Simulation summary

compound	space group	system	functional	remark	result
As12 Os4 Th1	#204	absolute temperature 600 K	r2SCAN	-	four phonon percent of heat carrying phonons scattering 9; tunnelling percent of conductivity 8
germanium dioxide	#152	Zr$_{\mathrm{i}}$ migration, α-quartz, doubly positive	r2SCAN	only the highest hops were relaxed with spin polarisation	migration barrier (at least along [0 0 1]) 2.10 eV